{"formula": "monoclinic ordered Ge₀.₂₅Si₀.₇₅O₂", "sg": "C2/m", "case": "-0.5% (100) biaxial strain", "xc": "DFT-PBE", "hole mass (harmonic mean over directions) [m_e]": 1.311, "energy relative to the unstrained cell [meV/atom]": 0.777, "mean in-plane stress, positive in tension [GPa]": -2.601}
{"formula": "tetragonal strontium aluminum niobate", "sg": "P4/mmm", "case": "+0.75% uniaxial deformation along [100]", "xc": "DFT-PBE", "hole mass (harmonic mean over directions) [m_e]": 1.253, "energy relative to the unstrained cell [meV/atom]": 0.642, "uniaxial stress, positive in tension [GPa]": 2.207}
{"formula": "rutile germanium dioxide", "sg": "P4₂/mnm", "xc": "DFT-PBE", "hole mass (harmonic mean over directions) [m_e]": 1.342}
{"formula": "tetragonal La₂YAlO₆", "sg": "P4/mmm", "xc": "DFT-r2SCAN", "remark": "doubtful", "hole mass (harmonic mean over directions) [m_e]": 0.688}